Computed values

Hf$_{2}$N$_{2}$O (No. 8), +2.25% shear deformation between [010] and [100]
functional: GGA-PBE
electron effective mass m*: 1.25 m_e

Sn$_{2}$LaRbO$_{6}$ (No. 123)
functional: SevenNet-l3i5 (machine-learned potential)
G$_{VRH}$: 83.83 GPa
isotropic Young's modulus in the Voigt–Reuss–Hill (VRH) scheme: 210.7 GPa
C$_{11}$: 260.7 GPa
C$_{12}$: 80.61 GPa
C$_{13}$: 84.47 GPa
C$_{33}$: 281.1 GPa

TlFeO2F2 (P-1, triclinic)
functional: PBE+U
magnetization M: 0.00 μB per atom

ZnPr$_{3}$C (No. 221), in the Pr$_{3}$CdC lattice
functional: GGA-PBE
average DOS within approximately ±0.2 eV of the Fermi level: 4.140 states/eV per atom
spin polarisation of the electronic states near the Fermi level: 76.14 %
maximum site-projected spin moment: 1.986 μB